{"formula": "Mo3VTe8", "sg": "P-6m2, hexagonal", "case": "-3% biaxial strain in the (0001) plane", "xc": "rev-vdW-DF2", "largest spin moment on one atom [μB]": 0.754, "energy relative to the unstrained cell [meV/atom]": 21.11, "mean in-plane stress, positive in tension [GPa]": -4.498}
{"formula": "GeBiSbTe4", "sg": "I-4m2, tetragonal", "xc": "PBE", "formation energy [eV/atom]": 0.0}